Computed values

Crystal; Space group; System; Theory; Remark; Substitutional energy [eV]
Zr5MnSb3; P63/mcm; W substituting for Zr (8-fold site), 1 in 20; r2SCAN+rVV10; -; 2.7
Co₄CuTi₃; R3̄m, No. 166; platinum-for-cobalt substitution (next to 6 Co, 3 Cu and 5 Ti), 1 out of 16; r2SCAN+rVV10; doubtful: the cells may be in different spin or electronic states, so their differences needn't come from the stated change; -2.7
Ca₂RuSi₂; C2/m, No. 12; gallium-for-silicon substitution (3-fold site), 1 out of 12; DFT-r2SCAN; -; 0.6
Co₃FeSi₄Y₂; P4̄m2, No. 115; copper-for-cobalt substitution (site 2 of 3), 1 out of 12; DFT-HSE06; -; 0.9
Ga₃LaZn; I4mm, No. 107; germanium-for-gallium substitution (5-fold site), 1 out of 15; DFT-r2SCAN; -; 0.4
Al₆Fe; Cmcm, No. 63; nickel-for-iron substitution, 1 out of 4; DFT-HSE06; -; -0.9
IrNiSi4; R-3m; Ge substituting for Si (4-fold site), 1 in 16; PET-OMat-S (machine-learned potential); -; 0.5
Sb₂VZr₆; P31m, No. 157; indium-for-antimony substitution, 1 out of 6; DFT-PBEsol; -; 1.4
anti-NiAs-type NNb; -; aluminum-for-niobium substitution, 1 out of 18; r2SCAN+SOC; -; 2.1
AgO₈P₃; C2/m, No. 12; copper-for-silver substitution, 1 out of 4; DFT-r2SCAN; -; 0.4
chalcopyrite CuGaS2; I-42d; Li substituting for Cu, 1 in 10; PET-OMAD-S (machine-learned potential); -; -1.7
D022 Al₃V; I4/mmm, No. 139; tin-for-aluminum substitution (site 2 of 2), 1 out of 27; mBEEF; doubtful: it includes the strain energy of another functional's geometry; 1.0